ZrNbO4 in P21/m by SCAN → computed electronic band gap 0.00 eV